Simulation summary

bare (110)-oriented molybdenum surface, W atom (in Cl4W; bonded to 4 Cl, and to 3 Mo of the surface) of the adsorbed product of the step WCl5 → WCl4* + Cl*, coverage 0.89 per nm² / r²SCAN+rVV10 (remark: the product may have lower forms) / distance from W to its nearest bonded Cl neighbour 2.39 Å / longest W–Cl bond length 2.57 Å / minimum W–Mo bond distance to the substrate 2.46 Å / longest W–Mo bond length to the surface 3.16 Å / height above the topmost non-hydrogen atom of the adsorbate-free surface 2.1 Å
β-Si3N4(0001) (6.0 NH2/nm², 6.0 NH/nm²), W atom (in Cl4W; bonded to 4 Cl, and to N of the surface) of the adsorbed product of the step N-H* + WCl5 → N-WCl4* + HCl, coverage 0.67 per nm² / r²SCAN+rVV10 (remark: the product may have lower forms) / distance from W to its nearest bonded Cl neighbour 2.34 Å / longest W–Cl bond length 2.37 Å / adsorbate–substrate bond distance d(W–N) 1.74 Å / height above the topmost non-hydrogen atom of the adsorbate-free surface 1.7 Å
bare (0001)-oriented ruthenium surface, W atom (in Cl4W; bonded to 4 Cl, and to 3 Ru of the surface) of the adsorbed product of the step WCl5 → WCl4* + Cl*, coverage 0.99 per nm² / r²SCAN+rVV10 (remark: the product may have lower forms) / distance from W to its nearest bonded Cl neighbour 2.29 Å / longest W–Cl bond length 2.46 Å / minimum W–Ru bond distance to the substrate 2.31 Å / longest W–Ru bond length to the surface 3.01 Å / height above the topmost non-hydrogen atom of the adsorbate-free surface 2.1 Å